| compound | space group | case | functional | remark | result |
|---|---|---|---|---|---|
| ZnMn2F6 | C2/m | - | r2SCAN | - | E_form -2.79 eV per atom |
| MnCsTe2 | I-4m2, No. 119 | - | PBE | - | E_form -0.46 eV per atom |
| NaKSb2S4 | P1, No. 1 | - | HSE06 | - | calculated energy band gap 2.21 eV |
| GaFeLa2N4 | C2, No. 5 | - | r2SCAN+rVV10 | - | calculated energy band gap 1.02 eV |
| Sn3La5Br | P6_3/mcm, No. 193 | - | PBE | - | volumetric mass density 6.55 g/cc; ΔE vs. competing phases -55 meV atom⁻¹; cohesive energy (E_coh) 4.54 eV per atom; electronic density of states at the Fermi level N(EF) 0.82 per eV per atom |
| VTi3B5O | Cmcm, No. 63 | no spin | r2SCAN | - | calculated energy band gap 0.00 eV |
| FeLi2F4 | Cmmm, No. 65 | - | PBE | - | E_form -2.49 eV per atom |
| Hg3Cs2Te4 | Pbcn, No. 60 | gap: HSE06, wavelength: 589, thickness: 500 | r2SCAN | - | calculated EP at the smallest direct gap 4.08 eV |
| KNi2Se2 | I4/mmm | - | r2SCAN+rVV10 | - | volumetric mass density 5.30 g/cc; ΔE vs. competing phases 29 meV atom⁻¹; cohesive energy (E_coh) 3.86 eV per atom; electronic density of states at the Fermi level N(EF) 0.51 per eV per atom |
| ZnNiMn2F8 | Immm | - | PBE | - | magnetic moment 0.67 Bohr magnetons per atom |
| PbZn3Li4 | I-42d, No. 122 | - | r2SCAN | - | volumetric mass density 5.62 g/cc; ΔE vs. competing phases 12 meV atom⁻¹; cohesive energy (E_coh) 1.96 eV per atom; electronic density of states at the Fermi level N(EF) 0.21 per eV per atom |
| PbInHgLi | P2/m, No. 10 | no spin | r2SCAN | - | volumetric mass density 9.08 g/cc; cohesive energy (E_coh) 1.94 eV per atom; electronic density of states at the Fermi level N(EF) 0.40 per eV per atom |
| Ti3B2N2 | R-3m, No. 166 | - | PBE | - | modulus of rigidity 213 GPa; Young's modulus 503 GPa |
| NaGeAsO5 | P1, No. 1 | - | r2SCAN | - | E_form -1.67 eV per atom |
| Zn3CuLuTe5 | P3m1, No. 156 | - | HSE06 | - | calculated min. direct gap 1.92 eV |
| UScO4 | P4/mmm, No. 123 | - | r2SCAN | the magnetic order is undecided | largest atomic magnetic moment 0.94 μB; net magnetization 0.17 T; ferromagnetic stabilization energy relative to the lowest competing magnetic order 1 meV per magnetic atom |